Calculations on wurtzite-stannite copper zinc germanium sulfide(010) in Pmn21 (top layer Cu2S2, then ZnGeS2, from the bulk band edges) with HSE06 yield an electron affinity (EA) of 3.88 eV.

Calculations on GeMnO6Sn(100) in P42nm (top layer 2 O, then O, from the bulk band edges) with HSE06 yield an electron affinity (EA) of 6.46 eV.

With r2SCAN, we obtain for O5SZn2(100) in C2/m (top layer 2 O, then Zn, from the bulk band edges) an electron affinity (EA) of 3.45 eV.

With r2SCAN, we obtain for tin(IV) pyrophosphate(100) in P-1 (top layer 2 O, then O, from the bulk band edges) an electron affinity (EA) of 4.25 eV.

Calculations on PSSe3Y(001) in P-1 (top layer Se, then SeS, from the bulk band edges) with HSE06 yield an electron affinity (EA) of 4.23 eV.

With HSE06, we obtain for F2FeS6(012) in P-1 (top layer S, then F, from the bulk band edges) an electron affinity (EA) of 3.52 eV.

With r2SCAN, we obtain for N12P6SeZn4(211) in I-43m (top layer a half layer of N, then 2 P, from the bulk band edges) an electron affinity (EA) of 2.33 eV.

Calculations on B2Ca2GeO7(201) in P-421m (top layer O, then O, O and B, from the bulk band edges) with HSE06 yield an electron affinity (EA) of 0.57 eV.

Calculations on AgBaFS(102) in P4/nmm (top layer AgF, then BaS, from the bulk band edges) with HSE06 yield an electron affinity (EA) of 2.15 eV.

Calculations on Mg(NO3)2·2H2O(100) in P21/c (top layer O, then H, from the bulk band edges) with r2SCAN+rVV10 yield an electron affinity (EA) of 3.39 eV.

Calculations on the (001) surface of Nb2Ir2InSb in I-42d (ending in 2 Ir over Nb2InSb, from the bulk band edges) with HSE06 yield an electron affinity (EA) of 3.92 eV.

Calculations on MgO4Sc2(100) in Fd-3m (top layer a half layer of Mg, then Sc2O4, from the bulk band edges) with HSE06 yield an electron affinity (EA) of 1.12 eV.

With r2SCAN, we obtain for B2K3O12Ta3(10-10) in P-62m (top layer a half layer of O, then K, from the bulk band edges) an electron affinity (EA) of 4.01 eV.

Calculations on FeMoO7V(010) in P-1 (top layer O, then FeO4, from the bulk band edges) with r2SCAN+U yield an electron affinity (EA) of 5.12 eV.

Calculations on Ca2N2Ni(110) in I4/mmm (top layer Ca2N2Ni, then Ca2N2Ni, from the bulk band edges) with r2SCAN yield an electron affinity (EA) of 2.93 eV.

With HSE06, we obtain for As2HfO8Sr(11-2) in C2/m (top layer O, then O and O, from the bulk band edges) an electron affinity (EA) of 2.92 eV.

Calculations on orthorhombic zinc monoarsenide(100) (top layer As, then Zn, from the bulk band edges) with r2SCAN yield an electron affinity (EA) of 4.41 eV.

Calculations on HgP2(0001) in R3m (top layer P, then P and Hg, from the bulk band edges) with HSE06 yield an electron affinity (EA) of 4.61 eV.

Calculations on mercury tungstate(110) in C2/c (top layer a half layer of Hg, then O, from the bulk band edges) with r2SCAN yield an electron affinity (EA) of 4.62 eV.

With HSE06, we obtain for Sc2Se2Te(011) in Immm (top layer Se, then Sc, from the bulk band edges) an electron affinity (EA) of 4.39 eV.

Calculations on the (10-11) surface of VFe4AlSi2 in R-3m (ending in Al over Fe, from the bulk band edges) with r2SCAN yield an electron affinity (EA) of 3.23 eV.

Calculations on N12OP6Zn4(100) in I-43m (top layer a half layer of P, then 2 Zn, from the bulk band edges) with HSE06 yield an electron affinity (EA) of 2.68 eV.

With r2SCAN, we obtain for MgO3Zn2(010) in Imm2 (top layer ZnO, then MgO, from the bulk band edges) an electron affinity (EA) of 4.39 eV.

Calculations on GaPt2SbTi2(112) in I-42d (top layer GaSb, then 2 Pt, from the bulk band edges) with r2SCAN yield an electron affinity (EA) of 4.18 eV.

With HSE06, we obtain for BLa6N3O6(011) in Cmcm (top layer ON (out of LaO2N), then LaO (out of LaO2N) and La, from the bulk band edges) an electron affinity (EA) of 1.98 eV.

Calculations on F4SnSr(102) in P4/nmm (top layer F, then F and F, from the bulk band edges) with HSE06 yield an electron affinity (EA) of 2.58 eV.

With r2SCAN, we obtain for strontium fluoroberyllate(11-1) in P21/c (top layer F (out of 3 F), then 2 F (out of 3 F) and Sr, from the bulk band edges) an electron affinity (EA) of 0.76 eV.

With HSE06, we obtain for BiGd3O7(010) in P-1 (top layer O, then O and 2 O, from the bulk band edges) an electron affinity (EA) of 3.87 eV.

Calculations on ISe2Tl5(001) in I4/mcm (top layer a half layer of I, then 2 Tl, from the bulk band edges) with r2SCAN+rVV10 yield an electron affinity (EA) of 3.68 eV.

With HSE06, we obtain for sodium sulfate-V(001) (top layer 2 O, then Na2S, from the bulk band edges) an electron affinity (EA) of 1.18 eV.

With r2SCAN, we obtain for Al4Ba3O9(100) in P-1 (top layer BaO, then Ba, from the bulk band edges) an electron affinity (EA) of 0.50 eV.

Calculations on lithium tetrachloroaluminate(001) in P21/c (top layer 2 Cl, then Li, from the bulk band edges) with r2SCAN yield an electron affinity (EA) of 1.89 eV.